Calculated properties

orthorhombic RuPt (Pmmn) by MACE-MPA-0 (machine-learned potential) => volume 14.7 Å³ per atom
tetragonal Ca3SbBrCl2 (P4/mmm) by r2SCAN+D4 (remark: without LO-TO splitting) => top optical phonon 269 cm⁻¹
InAl3Ga3P4Sb3 (Cm) by DD-r2SCANH => calculated band gap 0.99 eV
cubic Co3Al (Fm-3m) by revTPSS => volume 11.0 Å³ per atom
tetragonal YRh2NiB (P4/mmm), ε_[100] = -1%, uniaxial by LDA => calculated band gap 0.00 eV
rhombohedral Zn5S2SeTe2 (R3m) by GGA-PBEsol => hole mass (harmonic mean over directions) 0.225 m_e
Sc4RhPd3 (P4/mmm) by GGA-PBEsol => calculated band gap 0.00 eV
monoclinic Na2CN2 (C2/m) by HSE06 => calculated band gap 4.22 eV
rhombohedral MgZrN2 (R-3m), biaxially strained by -2% in the (0001) plane by r2SCAN+rVV10 => volume 11.0 Å³ per atom
monoclinic Ta3NbPt (Cm) by PET-OMat-S (machine-learned potential) => transverse speed of sound in a polycrystal 1.954 km/s, elastic Debye temperature 251.9 K
tetragonal HfTaIn4 (P4/mmm), biaxially strained by +1% in the (001) plane by r²SCAN => strain normal to the (001) plane -0.520 %
trigonal TaNb3Ti2C3 (P3m1) by rVV10 => density of states within about 0.2 eV of the Fermi level 0.818 states/eV per atom
cubic BaSrAgBi (F-43m), biaxially strained by +3% in the (111) plane by AM05 => energy relative to the unstrained cell 10.34 meV/atom, mean in-plane stress, positive in tension 1.638 GPa
tetragonal ordered CaSe0.8Te0.2 (I4/m) by optB88-vdW => calculated band gap 1.96 eV
Cu3SbS2Te2 (Cmm2), on the lattice of Cu3VS2Te2 by r2SCAN+SOC => density of states within about 0.2 eV of the Fermi level 0.174 states/eV per atom
rhombohedral ordered CdSe0.8Te0.2 (R3m) by r²SCAN => volume 30.1 Å³ per atom